Calculated properties

## La6PS5 (space group C2/m)
DFT-PBEsol results
energy of formation: -2.16 eV per atom

## TaW3S2Se6 (space group Pmm2), neutral vacancy on the tungsten sublattice (site 2 of 3), calculated in a cell of 24 atoms
vdW-DF2 results
density of states within about 0.4 eV of the Fermi level: 0.291 states/eV per atom

## WMnNi2(100) surface (space group I4/mmm), t_film = 5.3 Å
DFT-PBEsol results
density of states within about 0.2 eV of the Fermi level: 0.913 states/eV per atom
spin polarisation near the Fermi level: -14.79 %
largest spin moment on one atom: 3.681 μB

## ordered Ga0.625Al0.375N (space group R3m)
hybrid DFT (HSE06) results
calculated widest gap near the Fermi level: 3.457 eV
calculated gap between filled and empty levels: 3.457 eV